Computed values

BeAg2GeSe4 (space group I-4, No. 82) / HSE06 with spin-orbit coupling where it matters, at 300 K / hole density-of-states effective mass (HSE06) 0.67 m_e
Cd5TeS4 (space group I-4), carriers: holes / HSE06 with spin-orbit coupling where it matters, at 300 K / hole density-of-states effective mass (HSE06) 0.97 m_e